First-principles data

compound & space group & method & formation energy per atom [eV atom⁻¹] \\
\hline
tetragonal Ag2 Au1 & I4/mmm & DFT (PBEsol) & 0.0 \\